DFT results

ordered Cd$_{0.5}$Zn$_{0.5}$Se$_{0.75}$Te$_{0.25}$ in Pm, #6, neutral Te interstitial (Te$_{i}$), 32 atoms per supercell, pure elements as reference; optB88-vdW (remark: doubtful: it includes the strain energy of another functional's geometry); formation energy E$_{f}$ 2.3 eV
CaGe$_{2}$P$_{2}$ in R$\bar{3}$m, #166, neutral Ar interstitial (Ar$_{i}$), 35 atoms per supercell, pure elements as reference; rVV10; formation energy E$_{f}$ 4.8 eV
GeSi$_{11}$ in P31m, #157, neutral missing Si atom (V$_{Si}$) (site 5 of 5), 36-atom supercell, Si-rich conditions; mBEEF (remark: doubtful: it includes the strain energy of another functional's geometry); formation energy E$_{f}$ 4.0 eV
SrAg6F8 in R-3, neutral Ag vacancy, 30-atom cell, from the pure elements; HSE06 (remark: doubtful: it includes the strain energy of another functional's geometry); formation energy E$_{f}$ 1.3 eV
CaIrO3-type NaZnF$_{3}$, neutral Zn antisite on the Na site (Zn$_{Na}$), 30 atoms per supercell, pure elements as reference; PBEsol; formation energy E$_{f}$ 3.9 eV
ordered In$_{0.75}$Al$_{0.25}$P$_{0.875}$Sb$_{0.125}$ in R3m, #160, neutral P antisite on the In site (P$_{In}$) (site 4 of 6), 48 atoms per supercell, pure elements as reference; PET-OMat-S+D3(BJ) (machine-learned potential); formation energy E$_{f}$ 0.8 eV
Rb$_{2}$OsF$_{2}$Cl$_{4}$ in C2/m, #12, neutral Os antisite on the Rb site (Os$_{Rb}$), 36 atoms per supercell, pure elements as reference; r2SCAN; formation energy E$_{f}$ 7.6 eV
ordered Ge$_{0.9375}$Si$_{0.0625}$ in P1, #1, neutral missing Ge atom (V$_{Ge}$) (site 11 of 15), 32-atom supercell, Ge-rich conditions; r2SCAN (remark: doubtful); formation energy E$_{f}$ 2.6 eV
YZr$_{2}$Ga$_{9}$ in P4/mmm, #123, neutral missing Zr atom (V$_{Zr}$), 24 atoms per supercell, pure elements as reference; PET-MAD-S 1.6 (machine-learned potential); formation energy E$_{f}$ 2.2 eV
Ti$_{5}$Ge$_{2}$Sb in I4/mcm, #140, neutral Ti interstitial (Ti$_{i}$), 32 atoms per supercell, pure elements as reference; PBEsol (remark: doubtful: it relaxed to a cell whose proportions differ from the given one's by over 8%); formation energy E$_{f}$ 3.1 eV
Ag$_{5}$Al$_{3}$ in P$\bar{4}$m2, #115, neutral missing Ag atom (V$_{Ag}$) (site 3 of 4), 32-atom supercell, Ag-rich conditions; r2SCAN; formation energy E$_{f}$ 0.7 eV
Hf$_{3}$Rh$_{3}$Ni$_{2}$B in P$\bar{6}$2m, #189, neutral Hf antisite on the Rh site (Hf$_{Rh}$), 27 atoms per supercell, pure elements as reference; HSE06 (remark: doubtful: it includes the strain energy of another functional's geometry); formation energy E$_{f}$ 2.6 eV
S2 Se2 V1 W1 in P3m1, neutral Va_Se defect (site 2 of 4), 36-atom cell, from the pure elements; rVV10; formation energy E$_{f}$ 2.6 eV
TaNbMoP3 in Cm, neutral Mo-on-Ta antisite, 36-atom cell, from the pure elements; r2SCAN; formation energy E$_{f}$ 0.7 eV
HfFeIn$_{5}$ in Pmmm, #47, neutral Hf antisite on the Fe site (Hf$_{Fe}$), 28 atoms per supercell, pure elements as reference; r²SCAN+rVV10 (remark: doubtful: it includes the strain energy of another functional's geometry); formation energy E$_{f}$ 0.4 eV
Ba$_{3}$YSb$_{3}$ in C2/c, #15, neutral missing Sb atom (V$_{Sb}$) (next to 2 Y), 28 atoms per supercell, pure elements as reference; HSE06 (remark: doubtful: it includes the strain energy of another functional's geometry); formation energy E$_{f}$ 3.8 eV